DFT results

We ran r2SCAN on GaZnGeN3 in C222 and found that its incompressibility is 192 GPa. We ran PBEsol on VLiO3 in R3c and found that its incompressibility is 105 GPa. We ran PBEsol on Ga2ZnCuDy in I4mm and found that its incompressibility is 97 GPa. We ran r2SCAN+rVV10 on GaHg2CuTe4 in I-4 and found that its incompressibility is 50 GPa.